Calculated properties

At the DD-PBE0 on HSE06 geometries level, a pair made of antisite C on the Si sublattice and Mg on the Si site (CSi–MgSi) in 4H-carborundum (P63mc) (4H polytype, charge +1, spin 3/2, on the hexagonal site of Si and the quasi-cubic site of Si, about Cs symmetry, nucleus: Si with 4 C at 1.85 to 1.88 Å, 1.85 Å from the atom with the most spin, mean of 2 alike) (remark: the isotropic part lacks core polarization) shows a ²⁹Si isotropic hf coupling (Axx + Ayy + Azz)/3 of 15.5 MHz and a ²⁹Si anisotropic hyperfine parameter b (with A∥ = a + 2b) of -0.65 MHz.
At the r2SCAN on r2SCAN+rVV10 geometries level, a surface Cu atom (bonded to 8 Cu, and to O of the adsorbate; 0.1 Å above the adsorbate-free surface's top heavy atom; one of 2 alike) beside intact adsorbed H2O2 on Cu(100) (clean surface) (surface coverage 0.99 nm⁻²) (remark: at best metastable, as a reacted form is lower) shows a ground-state QTAIM charge of Cu of 0.13 e and a Bader atomic charge q(Cu) in the core-hole final state, hole charge counted of 0.61 e.
According to r2SCAN, interstitial H near the interface of pseudomorphic Ge on Si(001) (interface 1, 7.3 Å into the Ge, coordinated by 2 Ge in charge state +1 and 1 Ge in charge state -1, Fermi level at the valence-band maximum of Ge, relative to the H2 molecule) (remark: one site in one model; not checked against measurements) has a formation energy, charge state +1 of 1.92 eV and a formation energy, charge state -1 of 1.58 eV.
At the G0W0@ωB97X-D3(BJ)//ωB97X-D3(BJ) level, gaseous WCp2 (name: bis(cyclopentadienyl)tungsten) (remark: not checked against measurements) shows an ionization energy of occupied level 1, counted from the highest, degenerate levels grouped of 5.5 eV, an ionization energy of occupied level 2, counted from the highest, degenerate levels grouped of 6.3 eV, an ionization energy of occupied level 3, counted from the highest, degenerate levels grouped of 6.5 eV, an ionization energy of occupied level 4, counted from the highest, degenerate levels grouped of 6.6 eV, an ionization energy of occupied level 5, counted from the highest, degenerate levels grouped of 8.7 eV and an ionization energy of occupied level 6, counted from the highest, degenerate levels grouped of 8.8 eV.
At the HSE06 level, an As vacancy near the interface of Al2O3 on As-terminated In0.5Ga0.5As(001) (9.7 Å deep in In0.5Ga0.5As, measured from interface 1 (upper As-terminated (001) face of In0.5Ga0.5As against Al2O3), 2 Ga + 2 In neighbours) (remark: one site in one model) shows a spin-only total magnetic moment of the supercell, charge state 0 of 1 μB, a R_min(In-In) across the vacancy (charge 0) of 3.02 angstrom and a Hirshfeld spin on the main spin-bearing atom, Ga, q = 0 of 0.32 μB.
At the DD-r2SCAN level, Os on the Al site (OsAl) in aluminium nitride (spin state with total moment 2 μB for defect charge -1 and 3 μB for defect charge -2) (remark: a lower electronic state was found; such values missed their lab check) shows a lattice relaxation energy in charge state -1, starting from the relaxed structure of charge state -2 of 1.01 eV, a S (q = -1, from the q = -2 geometry) of 68, an effective phonon energy at charge -1, -1/-2 configuration coordinate of 12 meV, a lattice relaxation energy in charge state -2, starting from the relaxed structure of charge state -1 of 1.37 eV, a S (q = -2, from the q = -1 geometry) of 76 and an effective phonon energy at charge -2, -1/-2 configuration coordinate of 16 meV.
According to ωB97X-D3(BJ), the transition state of the gas-phase protolysis Pt(CH3)2(cod) + CH3CH(CH3)OH → Pt(CH3CH(CH3)O)(CH3)(cod) + CH4 (singlet path; cod: 1,5-cyclooctadiene) has a r_H–C (forming bond) of 1.39 angstrom and a Mayer bond index for the forming H-C bond of 0.49.
According to PBEsol on rescaled r2SCAN geometries, one additional Cl atom incorporated in an amorphous Ti35Al15N50 matrix (in one cell, at the most stable site, with nearby atoms Ti 2.39, Ti 2.47, Ti 2.52, Al 2.71, N 2.72, Ti 2.90, Ti 2.95 Å away, without zero-point energy) (remark: not checked against measurements; a most stable site has a host atom moved to another place, and a lower one may have been missed; a learned potential made the glass) has a solution energy Es per dissolved atom at the energetically preferred site, from Cl2 gas of -1.41 eV.
According to r2SCAN, an O atom (bonded to 3 Ga; 3.42 Å from the defect) at interstitial H (charge +1; as a hydroxyl; nearest metals Ga at 2.4 Å, Ga at 2.7 Å, Ga at 3.1 Å, Ga at 3.3 Å and Ga at 3.3 Å) in amorphous Ga2O3 (remark: such values missed their lab check; a learned potential made the glass) has a C_Q(¹⁷O) of 5.21 MHz and an EFG tensor asymmetry of 0.36.
According to CCSD(T)//ωB97X-D3(BJ), the protonolysis reaction Ga(CH3)(NH2)2(g) + NH3(g) → Ga(NH2)3(g) + CH4(g) (remark: the same calculation in ωB97M-V missed its lab check on activation energies; its basis overbinds saddles with such heavy atoms, so the barrier is probably too low) has a ΔH‡(298 K) relative to separated reactants on the singlet surface of 109.8 kJ/mol.
At the r2SCAN level, a pair made of Al on the Zn site and Li on the Zn site (AlZn–LiZn) in zinc monoxide (charge 0, Cs symmetry, local vibrational mode: the 2nd highest of 10) (remark: its lab check passed, but had no case like this) shows a harmonic wavenumber of 687 cm-1.
According to B3LYP-D4/C-PCM with no outer waters, [Ru(C2H4NO2)(OH)3(H2O)](aq) (octahedral, triplet, ligand bound by 1 amine N and 1 carboxyl O; ligand, in any protonation state: glycinate) has a maximum harmonic frequency ω_max of 3794 cm-1.
According to RPBE ΔSCF on r2SCAN+rVV10 geometries, a surface Ti atom (bonded to 8 Si, and to Cl of the adsorbate; level with the adsorbate-free surface's top heavy atom; one of 2 alike) beside reacted SiMe2Cl2 (split into C2H6ClSi (on Si and Ti) and Cl (on Ti)) on pristine C54 TiSi2(001) (surface coverage 0.64 nm⁻²) (remark: its lab check passed, but had no case like this; the thin slab distorts; the surface is metastable, as it has a lower form; other products may be lower) has an EB(Ti 2p3/2) − EB(substrate Ti 2p3/2) of 0.57 eV.
At the CCSD(T)//ωB97X-D3(BJ) level, the gas-phase reaction e + WCl5(SH) → WCl4(SH)⁺ + Cl + 2e with rearrangement of the fragment ion (remark: not checked against measurements; some of this molecule's thresholds have a large triples correction) shows a reaction threshold energy from thermochemistry at 0 K of 9.73 eV.
According to binary-encounter-Bethe (BEB) theory on G0W0 levels//ωB97X-D3(BJ), gaseous AlMe(iBu) (name: isobutyl(methyl)aluminium) (remark: not checked against measurements) has an electron energy at which the ionization cross section peaks of 66 eV.
According to r2SCAN, a pair made of Hf on the Al site and an O vacancy (HfAl–VO) in rhombohedral perovskite lanthanum aluminium oxide (energetically preferred configuration in each charge state) (remark: rough, as the host's stress is far from linear; not checked against measurements) has a pressure derivative of the (+1/0) level position above the valence-band maximum of 1 meV/GPa and a linear pressure coefficient of E_CBM − ε(+1/0) of -7 meV/GPa.
At the HSE06 level, Ge on Zr's site next to a vacancy of O in monoclinic ZrO2 (P21/c) (charge +1, spin 1/2, on the O site with 3 Zr at a mean 2.09 Å, about C1 symmetry, nucleus: O with 1 Ge at 1.96 Å and 2 Zr at 2.09 to 2.11 Å, 1.96 Å from the atom with the most spin) (remark: this charge is never the stable one) shows an isotropic ¹⁷O HFCC of -58.2 MHz, an anisotropic part b of the ¹⁷O hyperfine interaction (A∥ = a_iso + 2b) of -17.5 MHz, a ¹⁷O quadrupole coupling constant of -2.89 MHz, an asymmetry parameter of the electric-field-gradient (EFG) tensor of 0.34, a net unpaired spin inside the atomic Voronoi polyhedron of 0.113 electrons and a Ns↑ − Ns↓ in the atom's PAW sphere of 0.007 electrons.
According to optB88-vdW on rev-vdW-DF2 geometries, an ordered monolayer of the carboxylic acid C12H22O2 (R-COOH → RCOO* + ½ H2, R = undec-10-enyl) on unmodified aluminum (111) (grafting density 4.15 molecules/nm², 2 per simulation cell) (remark: not checked against measurements; a thicker slab binds a little more weakly) has a reaction energy per molecule relative to the uncoated surface and gas-phase molecules (negative = favorable) of -3.10 eV.
At the PBEsol level, the band of the Ge-P stretch of PH2 bonded to Ge (one mode per cell) at the reacting site after the step PH3(g) → PH2* + H* (at the two atoms of one dimer (bare Ge and bare Ge)) on clean Ge(001)-2×1 (2.6 nm² cell) (remark: the product may have lower forms) shows a ⟨d⟩ of the stretching bonds of 2.344 angstrom.
At the optB88-vdW//rev-vdW-DF2 level, atomic N coadsorbed with 5.9 preadsorbed Cl atoms per nm² on Ru(0001) (cell cross-section 1.02 nm^2) (remark: the same calculation in rev-vdW-DF2 missed its lab check on clean surfaces) shows a formation energy relative to NH3(g) and H2(g) of 0.13 eV and a ΔE_ads relative to the clean surface (positive = weaker adsorption) of 0.51 eV.
According to ωB97X-D3(BJ), the gas-phase complex formed between ReF6 and HN(CH3)2 before protolysis releases HF and leaves Re(N(CH3)2)F5 (2S+1 = 2) has a Re–F distance (bond broken in the reaction) of 1.89 angstrom, a Mayer bond order (MBO) of the Re–F bond cleaved during the reaction of 0.89, a H–N distance (bond broken in the reaction) of 1.02 angstrom, a Mayer bond order (MBO) of the H–N bond cleaved during the reaction of 0.94, a distance between the Re and N atoms that become bonded in the reaction of 2.24 angstrom and a Mayer bond order (MBO) of the Re–N bond created during the reaction of 0.61.
According to rev-vdW-DF2 on r2SCAN+rVV10 geometries, the reaction Ta-O + CH3OH → Ta-OCH3 + H-O of one molecule with one Ta-O bond in Ta2O5 in the amorphous state (attack at Ta 6-fold coordinated by O, leaving O 2-fold coordinated by Ta with a 171° bond angle, one 1.97 Å bond chosen for low TS and product energies) (remark: not checked against measurements; a learned potential made the glass; other bonds change too; the search is unsure in glasses with a metal) has a pre-reactive complex energy relative to the separated reactants (free molecule and empty glass) of 0.01 eV.
At the HSE06 ΔSCF on r2SCAN+rVV10 geometries level, a C atom (in C4H10O2Sb; bonded to 2 H, O and C; C-O 1.44 Å, C-C 1.51 Å) of the adsorbed product of the step O-H* + Sb(OEt)3 → O-Sb(OEt)2* + EtOH on hydroxylated α-cristobalite SiO2(101) (single silanols, 4.9 OH/nm²) (surface coverage 0.61 nm⁻²) (remark: not checked against measurements; the product may have lower forms; less sure, as electrons probably drifted into a level that the hole pulls down) shows a core-level C 1s binding-energy shift (relative to C bonded to 2 H, O and C in gaseous Sb(OEt)3) of 0.18 eV.
According to RPBE//rev-vdW-DF2, the loss of one I atom from adsorbed BH2I to the Mo(111) surface, leaving BH2* and I* (remark: no saddle was found on the path) has a ΔE_max of the proposed path vs. adsorbed reactant of 0.02 eV.